{"formula": "fluorine-passivated Si(100)-2×1 surface with one fluorine atom on each dimer atom", "case": "etch step (*Si)2(*SiF)SiF + HCl(g) → (*Si)2SiClF + *SiHF (HCl breaking the Si-Si dimer bond), supercell cross-section 1.18 nm²", "xc": "HSE06-D3(BJ)//r2SCAN+rVV10", "remark": "its k-points omit Γ, so the gap may be too wide", "calculated initial thin-slab band gap including surface states [eV]": 1.88, "slab HOMO energy vs. vacuum before the reaction step [eV]": -7.12, "E_LUMO − E_vac of the slab before reaction [eV]": -5.24, "calculated band gap of the thin slab at the transition state, including surface states [eV]": 1.96, "calculated thin-slab band gap including surface states with the products adsorbed [eV]": 1.93}
{"formula": "threefold-coordinated (sp²) amorphous BN", "case": "one HF molecule", "xc": "rev-vdW-DF2 on r2SCAN+rVV10 geometries", "remark": "not checked against measurements; the glass is a bond-switching model; for the intact gas, which may also react with the glass; may be too low, as a cell with no path isn't counted; in some cells the gas reacts beyond the saddle", "median permeation activation energy E_P (2 cells, maximum along the most favorable pathway through the glass, measured from the free gas) [eV]": 1.25, "median migration energy E_m of 2 model cells (deepest site to the peak of the lowest-barrier path across the glass) [eV]": 1.79}
{"formula": "interstitial H near the interface of amorphous Al2O3 on amorphous InGa3Zn2O8", "case": "1.4 Å into the amorphous InGa3Zn2O8 from interface 2, bonded to 1 O at charge +1, bonded to 2 Ga at charge -1", "xc": "HSE06", "remark": "one site in one model; a metastable level; the glass itself may hold the carrier; this method missed its lab check; includes rebonding", "Franck–Condon (vertical) transition level from charge -1 to 0, above E_v of a-InGa₃Zn₂O₈ [eV]": 0.23, "E(q = 0, geometry of q = -1) − E(q = 0, relaxed geometry) [eV]": 1.72, "configuration-coordinate difference ΔQ between the 0 and -1 charge states [amu^½ Å]": 15.4}
{"formula": "amorphous In-Ga-Zn oxide (In:Ga:Zn = 5:1:3)", "case": "In atom (neighbours O at 2.11, 2.14, 2.15, 2.21 and 2.48 Å; nearest metal Zn at 3.04 Å; 2.09 Å from the defect) at an O vacancy (charge +1; the missing O was bonded to 3 In and 1 Zn; nearest metals Zn at 1.8 Å, In at 2.1 Å, In at 2.2 Å, In at 2.8 Å and Zn at 3.0 Å)", "xc": "HSE06 on r2SCAN geometries", "remark": "not checked against measurements; a learned potential made the glass; it may ionize in a larger cell; this method's Ga and In couplings were 30 to 70% too small in two measured radicals; the isotropic part lacks core polarization; this form is never the stable one in HSE06", "a_iso(¹¹⁵In) [MHz]": 1718, "A_min(¹¹⁵In) (hyperfine principal value of smallest magnitude) [MHz]": 1678, "principal value of A(¹¹⁵In) with the second-largest magnitude [MHz]": 1680, "¹¹⁵In A-tensor principal value (largest by absolute value) [MHz]": 1796}
{"formula": "the reaction Si2* → 2 Si* on Si-terminated IrSi(011) (axes b < a < c)", "xc": "rev-vdW-DF2", "remark": "this method missed its lab check", "energy barrier for the surface reaction from the adsorbed initial state [eV]": 0.17}
{"formula": "an isolated pair of neutral H and Mn atoms", "case": "lowest electronic state found, relative to the separate atoms", "xc": "scalar-relativistic Hartree-Fock", "remark": "not checked against measurements", "V(r = 0.25 Å) [eV]": 394.7, "V(r = 0.3 Å) [eV]": 263.3, "V(r = 0.35 Å) [eV]": 180.0, "V(r = 0.4 Å) [eV]": 126.0, "V(r = 0.45 Å) [eV]": 90.21, "V(r = 0.5 Å) [eV]": 66.03}
{"formula": "gaseous AlMe(OMe)", "case": "name: methoxo(methyl)aluminium", "xc": "ωB97M-V without VV10//ωB97X-D3(BJ)", "dipole moment [D]": 0.57}
{"formula": "O3≡Si• dangling bond near the SiO₂/Si₀.₇₅Ge₀.₂₅(001) interface, with the Si₀.₇₅Ge₀.₂₅ pseudomorphically strained to Si", "case": "3.6 Å into the amorphous SiO2 from interface 2, total charge 0, reaction: Si-Cl + H2O → Si-OH + HCl", "xc": "RPBE", "remark": "one path at one site in one model; not checked against measurements", "reverse energy barrier [eV]": 1.25}
{"formula": "the reaction cyclo[C(CH(CH3)2)CHCHC(CH2)CHCH]* + O* → cyclo[C(C(CH3)2)CHCHC(CH2)CHCH]* + OH* on Ru(0001)", "xc": "rev-vdW-DF2", "remark": "this method missed its lab check", "activation energy relative to the separately adsorbed reactants [eV]": 1.64}
{"formula": "the reaction CH2C* → CH2* + C* on Ir(211)", "xc": "optB88-vdW//rev-vdW-DF2", "remark": "not checked against measurements", "reaction energy for separately adsorbed reactants and products [eV]": 0.01}
{"formula": "near-interfacial H_i defect in an a-HfO₂/a-InGa₃Zn₂O₈ stack", "case": "1.4 Å deep in the amorphous InGa₃Zn₂O₈ measured from interface #1, number of bonds: 1 to O for charge +1 e, 1 to In and 1 to Zn for charge -1 e", "xc": "HISS", "remark": "one site in one model; includes a wider rearrangement of the stack; the same calculation in HSE06 missed its lab check", "U_eff (q = 0) [eV]": -4.31}
{"formula": "electron-attachment-induced cleavage of vapor-phase RhOF into neutral RhO and the atomic fluorine anion", "xc": "PBE0-D3(BJ)//ωB97X-D3(BJ)", "remark": "not checked against measurements", "thermochemical threshold at 0 K [eV]": 0.78}
{"formula": "3C-SiC", "sg": "F-43m", "case": "P on Si's site next to interstitial H, in its lowest form at each charge", "xc": "r²SCAN", "remark": "not checked against measurements", "Ω_rel at q = 0 [Å^3]": -0.2, "slope of the defect formation energy versus biaxial strain in the (001) plane (tensile positive) for charge state 0 [meV/%]": 4, "dE_f/dε (uniaxial stress ∥ [110], tensile ε > 0, q = 0) [meV/%]": 2}
{"formula": "amorphous phase of In-Ga-Zn-O with 3:1:2 cation stoichiometry", "case": "In atom (with a share of the trapped electrons; neighbours O at 2.15, 2.21, 2.21 and 2.25 Å; nearest metal In at 3.01 Å; 1.31 Å from the defect) at an O vacancy (charge 0; the missing O was bonded to 3 In; nearest metals In at 1.3 Å, In at 1.9 Å, In at 2.6 Å, In at 3.6 Å and Zn at 3.8 Å)", "xc": "LAK on r2SCAN geometries", "remark": "such values missed their lab check, which had only other elements; a learned potential made the glass", "¹¹⁵In quadrupolar coupling constant C_Q [MHz]": 120, "η (EFG)": 0.74}
{"formula": "amorphous phase of In-Ga-Zn-O with 1:3:6 cation stoichiometry", "case": "O atom (bonded to 2 Ga and 1 Zn; 3.94 Å from the defect) at an O vacancy holding two H (charge 0; as two H on metals; the missing O was bonded to 1 In, 1 Ga and 1 Zn; nearest metals Ga at 2.2 Å, Zn at 2.2 Å, In at 2.3 Å, Zn at 3.3 Å and Zn at 3.5 Å)", "xc": "r²SCAN", "remark": "not checked against measurements; a learned potential made the glass; with the core hole its sign may differ", "initial-state chemical shift of the O 1s binding energy from its mean in the defect-free film [eV]": 0.26, "change in the atom's initial-state O 1s binding energy on introducing the defect [eV]": -0.07}
{"formula": "magnesium- and molybdenum-codoped wurtzite AlN, with 12.5% and 4.17% of cation sites occupied, respectively", "case": "no applied stress, one SQS realization with cell contents Al₄₀Mg₆Mo₂N₄₈", "xc": "r2SCAN+rVV10", "remark": "this method missed its lab check", "high-frequency relative permittivity ε_∞ perpendicular to c": 4.69, "high-frequency dielectric constant parallel to the c axis": 5.13}
{"formula": "Sc-doped polar orthorhombic HfO₂ (Pca2₁) with Sc on 18.8% of cation sites and charge-compensating vacancies on 4.69% of O sites", "case": "σ = 0, Hf₂₆Sc₆O₆₁ SQS (one configuration), monodomain, direction 1 = longest axis, direction 3 = +P defined from the fluorite structure", "xc": "r²SCAN", "remark": "not checked against measurements; the polar phase is strongly distorted; a more distorted form of the stress-free polar phase is lower", "d31 [pm/V]": 0.6, "d32 [pm/V]": -3.2, "d15 [pm/V]": 0.7, "d24 [pm/V]": 12.1}
{"formula": "chlorine adatom on platinum (111)", "xc": "transition-state theory on r2SCAN+rVV10", "remark": "this method missed its lab check on barriers; the program warned about an electronic state", "hopping rate per path in the easiest direction at 25 °C [s⁻¹]": 6.6e+07, "hopping rate per path in the easiest direction at 100 °C [s⁻¹]": 7.3e+08, "hopping rate per path in the easiest direction at 250 °C [s⁻¹]": 1.1e+10, "hopping rate per path in the easiest direction at 400 °C [s⁻¹]": 5.1e+10}
{"formula": "InGaZnO₄ (amorphous)", "case": "Ga atom (bonded to 4 O; 3.90 Å from the defect) at interstitial H (charge -1; as H on metal; nearest metals In at 1.9 Å, In at 2.0 Å, Zn at 3.3 Å, Zn at 3.3 Å and Ga at 3.3 Å)", "xc": "r²SCAN", "remark": "not checked against measurements; a learned potential made the glass; usually not the lowest form at this charge; without the cell's charged background, about 0.2 eV higher per unit of positive charge; with the core hole its sign may differ", "initial-state chemical shift of the Ga 1s binding energy from its mean in the defect-free film [eV]": 0.10, "change in the atom's initial-state Ga 1s binding energy on introducing the defect [eV]": 0.08}
{"formula": "In-Zn-O in the amorphous phase (In:Zn at. ratio 1:2)", "case": "In atom (bonded to 5 O at 2.05 to 2.21 Å), quenched sample no. 1, free of defects", "xc": "HSE06 on r2SCAN geometries", "remark": "such values missed their lab check, which had only other elements; a learned potential made the glass", "¹¹⁵In quadrupolar coupling constant C_Q [MHz]": -206}
{"formula": "one Fe atom on substrate-free monolayer 1H-MoTe₂ with an isolated O_Te point defect in the top Te sublayer", "xc": "RPBE on r2SCAN+rVV10 geometries", "remark": "not checked against measurements; a trap on the path costs more to leave; from below, a trap on the path costs more to leave; assumes that the spin changes freely", "ΔE‡ for downward passage through the sheet, relative to the landing site on the upper face [eV]": 0.41, "permeation barrier through the sheet from the lower side, relative to the adsorption site where the atom lands [eV]": 0.00}
{"formula": "MoOBr₂ adsorbed on the Si-terminated (10-11) surface of hexagonal MoSi₂", "xc": "detailed balance with unit sticking on RPBE//rev-vdW-DF2", "remark": "the same calculation in rev-vdW-DF2 missed its lab check on binding energies", "log10 of the thermal desorption rate constant k_des in s⁻¹ at 200 °C": -9.3, "log10 of the thermal desorption rate constant k_des in s⁻¹ at 300 °C": -4.4, "log10 of the thermal desorption rate constant k_des in s⁻¹ at 400 °C": -1.0}
{"formula": "loss of one Br atom from adsorbed SiBr₄ to the Mo(111) surface, leaving SiBr₃* and Br*", "xc": "harmonic transition-state theory on rev-vdW-DF2", "remark": "this method missed its lab check on barriers; it probably has a faster way to split; no saddle, as the path falls straight to the products; a reactant or product has no intact minimum; further bonds break past the saddle", "log10 of the reverse rate constant in s⁻¹ at 300 °C, per site at unit coverages": 6.5}
{"formula": "tetragonal (P42/nmc) HfO2 with uncompensated vacancies on 3.12% of the O sites", "case": "stress-free, Hf32O62 cell", "xc": "PBEsol", "remark": "not checked against measurements", "calculated band gap E_g (counting any defect levels) [eV]": 1.23}